Simulation summary

Within r2SCAN meta-GGA, CuMn2O6 [No. 162] is found to have a formation energy of -1.40 eV per atom.